DFT results

[r²SCAN+U] monocalcium ferrite (CaFe2O4) (Cmcm, #63): density ρ = 4.78 g/cm3, energy relative to the most stable decomposition products = 21 meV/atom; vs experimental value: CaFe2O4 (Pnma): density = 4.68 g/cm³
[r²SCAN] Tl2Ba2O5 (Pnma): density ρ = 7.67 g/cm3, energy relative to the most stable decomposition products = -21 meV/atom, cohesive energy of the solid = 4.26 eV/atom